Simulation summary

r²SCAN+rVV10 predicts that Ca2 Cl7 Fr3 in I4/mmm, tetragonal has an average electron effective mass of 0.43 m₀.